Crystal & Space group & Case & Method & Remark & Specific surface energy [J/m2] \\
\hline
Zr2IrP & P2_1/m, no. 11 & (0 0 1) face, 14.1 Å thick film & PET-OMat-S (machine-learned potential) & - & 1.48 \\
BaCaZnIn & F-43m & (110) surface, 8.3 Å film & r2SCAN & - & 0.55 \\
Zr2Ni4ZnAl & P-3m1, no. 164 & (10-10) face, 14.1 Å thick film & LDA & doubtful: it includes the strain energy of another functional's geometry & 2.61 \\
Au4Si & I-42m, no. 121 & (1 1 0) face, 15.9 Å thick film & MS0 & doubtful: it includes the strain energy of another functional's geometry & 0.93 \\